r²SCAN+rVV10 predicts that Sn₂Te₅ (space group R3̄m) has a formation energy of -0.1 eV atom⁻¹.